{"compound": "rocksalt vanadium nitride", "system": "no spin", "method": "DFT (r2SCAN)", "mass per unit volume [g cm⁻³]": 6.26, "cohesion energy [eV/atom]": 5.88, "DOS at the Fermi level [per eV per atom]": 0.828, "lab value": "VN (Fm-3m): density 6.13 g/cm³ (298 K); VN (NaCl type, Fm-3m): cohesive energy 6.34 eV per atom"}
{"compound": "Zn3SeS2", "space_group": "Cc, monoclinic", "method": "DFT (r2SCAN)", "mass per unit volume [g cm⁻³]": 4.56, "ΔE vs. competing phases [meV per atom]": 6, "cohesion energy [eV/atom]": 3.07}
{"compound": "NeY4Hf4N7", "space_group": "R3m, rhombohedral", "system": "no spin", "method": "DFT (r2SCAN)", "mass per unit volume [g cm⁻³]": 9.11, "cohesion energy [eV/atom]": 6.12, "DOS at the Fermi level [per eV per atom]": 0.203}
{"compound": "CaTi16C8As7", "space_group": "P-6m2, hexagonal", "method": "DFT (r2SCAN)", "mass per unit volume [g cm⁻³]": 5.47, "ΔE vs. competing phases [meV per atom]": 149, "cohesion energy [eV/atom]": 5.84, "DOS at the Fermi level [per eV per atom]": 0.51}
{"compound": "Cu2ZnSnTeSe3", "space_group": "Cm", "method": "DFT (r2SCAN)", "mass per unit volume [g cm⁻³]": 5.74, "ΔE vs. competing phases [meV per atom]": 28, "cohesion energy [eV/atom]": 3.20}
{"compound": "MnFeGa", "space_group": "Pnma", "method": "DFT (r2SCAN)", "mass per unit volume [g cm⁻³]": 7.57, "ΔE vs. competing phases [meV per atom]": 13, "cohesion energy [eV/atom]": 3.74, "DOS at the Fermi level [per eV per atom]": 0.40}
{"compound": "Nd5Ir3", "space_group": "P4/ncc", "method": "revTPSS", "mass per unit volume [g cm⁻³]": 10.80, "DOS at the Fermi level [per eV per atom]": 0.73}
{"compound": "LiNb2O5", "space_group": "Cmcm, orthorhombic", "method": "DFT (r2SCAN)", "mass per unit volume [g cm⁻³]": 4.52, "ΔE vs. competing phases [meV per atom]": 50, "cohesion energy [eV/atom]": 6.33, "DOS at the Fermi level [per eV per atom]": 0.14}
{"compound": "Zn5SeS4", "space_group": "I-4m2", "method": "DFT (r2SCAN)", "mass per unit volume [g cm⁻³]": 4.40, "ΔE vs. competing phases [meV per atom]": 6, "cohesion energy [eV/atom]": 3.12}
{"compound": "GeSb2S4", "space_group": "R3m", "method": "vdW-DF-cx", "mass per unit volume [g cm⁻³]": 4.66, "ΔE vs. competing phases [meV per atom]": 69}
{"compound": "hexagonal FeInO3", "space_group": "P63/mmc", "method": "DFT (r2SCAN)", "mass per unit volume [g cm⁻³]": 6.19, "ΔE vs. competing phases [meV per atom]": 13, "cohesion energy [eV/atom]": 4.87}
{"compound": "rocksalt tin antimonide", "space_group": "Fm-3m, cubic", "method": "r2SCAN+rVV10", "mass per unit volume [g cm⁻³]": 7.02, "ΔE vs. competing phases [meV per atom]": 6, "cohesion energy [eV/atom]": 3.14, "DOS at the Fermi level [per eV per atom]": 0.37, "lab value": "density 6.94 g/cm³ (B1)"}
{"compound": "α-lithium aluminate", "space_group": "R-3m, rhombohedral", "method": "DFT (r2SCAN)", "mass per unit volume [g cm⁻³]": 3.43, "ΔE vs. competing phases [meV per atom]": -86, "cohesion energy [eV/atom]": 5.68, "lab value": "density 3.41 g/cm³ (α)"}
{"compound": "Sr2Ag3In", "space_group": "Cm", "method": "r2SCAN+rVV10", "mass per unit volume [g cm⁻³]": 6.53, "ΔE vs. competing phases [meV per atom]": 31, "cohesion energy [eV/atom]": 3.00, "DOS at the Fermi level [per eV per atom]": 0.61}
{"compound": "TaPd12In3", "space_group": "Cmmm, orthorhombic", "method": "DFT (r2SCAN)", "mass per unit volume [g cm⁻³]": 11.86, "ΔE vs. competing phases [meV per atom]": -5, "cohesion energy [eV/atom]": 4.55, "DOS at the Fermi level [per eV per atom]": 0.39}
{"compound": "LuZrN2", "space_group": "R-3m, rhombohedral", "method": "DFT (r2SCAN)", "mass per unit volume [g cm⁻³]": 9.74, "ΔE vs. competing phases [meV per atom]": -1, "cohesion energy [eV/atom]": 6.92, "DOS at the Fermi level [per eV per atom]": 0.24}